Calculated properties

According to r²SCAN+rVV10, triclinic Cd3CrO6 (cadmium chromium oxide) (P-1) has a heat of formation of -1.50 eV per atom.

According to r²SCAN, AgZn2InTe4 (I-4) has a heat of formation of -0.46 eV per atom.

According to r²SCAN, trigonal Sr2RhC2 (strontium rhodium carbide) (P-3m1) has a heat of formation of -0.29 eV per atom.

According to r²SCAN, Mg3Mn2Co7 (R-3m) has a heat of formation of 0.05 eV per atom.